{"compound": "molybdenum volume diffusion in crystalline fcc iridium", "method": "RPBE", "remark": "the same calculation in r2SCAN missed its lab check", "E(substitutional Mo) − E(most stable Mo state there) [eV]": 0.00, "relative energy of the substitutional Mo–vacancy pair on Ir sites, referenced to the most stable Mo state there [eV]": 1.51}